compound  space group  case  functional  remark  result
trigonal Ag1 Cl6 Rb1 Si1  P312  pressurized to 2 GPa  DD-r2SCANH  -  calculated E_gap 6.03 eV
monoclinic ordered Mg₀.₅Zn₀.₂₅Hg₀.₂₅S₀.₂₅Se₀.₇₅  Pm  -  optB88-vdW  -  CBM effective mass 0.11 m₀
Ge3C4  C2/m  -  GFN1-xTB (tight binding)  -  average volume per atom 11.5 Å³/atom
tetragonal Au1 Ni1 P1  P4/nmm  with the lattice vectors of RhNiP  hybrid DFT (HSE06)  -  calculated E_gap 0.00 eV
orthorhombic Ag9 Zn1  Pmmm  -  MGGAC  doubtful: the k-mesh, or the interpolation on it, may be too coarse  average DOS within approximately ±0.2 eV of the Fermi level 0.272 states/eV per atom
monoclinic Ge1 O3 Pd1  C2/m  -  r2SCAN+rVV10  -  CBM effective mass 1.31 m₀
SiMnSe4  C2/m  -1% biaxial strain in the (100) plane  rVV10  -  maximum first-shell bond length around selenium 2.500 Å; (100) out-of-plane strain 1.606 %
rock-salt InP  -  (001)-plane biaxial strain: -1%  DFT (r2SCAN)  -  average DOS within approximately ±0.2 eV of the Fermi level 0.497 states/eV per atom; avg. Fermi velocity vF 7.001 10⁵ m/s; elastic strain energy 2.491 meV atom⁻¹; average in-plane stress (tensile positive) -1.956 GPa
Mo4Rh8Co3Ni  Cm  +2% biaxial strain in the (010) plane  vdW-DF-C09  -  average DOS within approximately ±0.4 eV of the Fermi level 0.875 states/eV per atom
orthorhombic Co5 Pb1  Cmmm  -  MACE-MPA-0 (machine-learned potential)  -  incompressibility 157 GPa
triclinic C₈H₇ClO₂Ru  P1̄  -  r2SCAN+D3(BJ)  -  density 2.056 g/cc; mean distance to the closest neighbouring atom 1.225 Å; lattice parameter along the a axis 6.747 Å; b 7.568 Å; c lattice constant 9.430 Å; Cl-site bond distance averaged over the first neighbor shell 2.419 Å
orthorhombic ordered Ba₂.₅Sr₀.₅Ti₂O₇  Amm2  -  HLE16  -  calculated direct gap Eg,dir 1.837 eV
trigonal Al1 In5 P5 Sb1  P3m1  -  DFT (r2SCAN)  -  lattice parameter along the a axis 4.193 Å; c lattice constant 20.69 Å; density 4.628 g/cc; mean distance to the closest neighbouring atom 2.531 Å; min. P–1NN distance 2.357 Å; maximum first-shell bond length around phosphorus 2.574 Å
monoclinic ordered HgGeP₀.₅As₁.₅  C2  C2 chemical order, 42% hetero-pairs  mBEEF  doubtful: it includes the strain energy of another functional's geometry  configurational energy relative to the ordered C2 structure containing 50% unlike pairs 3.448 meV atom⁻¹
vacancy-ordered double perovskite Rb₂SeBr₆  -  ε_[111] = +2.4%, uniaxial  hybrid DFT (HSE06)  -  average volume per atom 35.0 Å³/atom
A15 V₃Co  -  uniaxially strained by +3% along [110], zero transverse strain  hybrid DFT (HSE06)  -  elastic strain energy 12.80 meV atom⁻¹; uniaxial stress σ (positive in tension) 11.12 GPa